Simulation summary

Crystal	Method	Remark	Result
gas-phase reaction IF5 → IF4 + F	ωB97M-V//PBE0-D3(BJ)	not checked against measurements	BDE_298 380.0 kJ/mol; reaction free energy at 298 K and 1 bar 333 kJ/mol; reaction free energy at 500 K and 1 bar 301 kJ/mol; reaction free energy at 700 K and 1 bar 269 kJ/mol
the gas-phase reaction TaCl5(NH2Me) → TaCl5 + MeNH2	ωB97M-V//PBE0-D3(BJ)	not checked against measurements	BDE_298 131.0 kJ/mol; reaction free energy at 298 K and 1 bar 84 kJ/mol; reaction free energy at 500 K and 1 bar 51 kJ/mol; reaction free energy at 700 K and 1 bar 20 kJ/mol
gas-phase reaction ZrCl(NH2)3 → Zr(NH2)3 + Cl	PBE0-D3(BJ)	not checked against measurements	BDE_298 502.6 kJ/mol; reaction entropy at 298 K and 1 bar 130 J/(mol K)
gas-phase reaction ZrPh(NMe2)3 → Zr(NMe2)3 + Ph	ωB97M-V//PBE0-D3(BJ)	not checked against measurements	BDE_298 361.6 kJ/mol; reaction free energy at 298 K and 1 bar 310 kJ/mol; reaction free energy at 500 K and 1 bar 273 kJ/mol; reaction free energy at 700 K and 1 bar 236 kJ/mol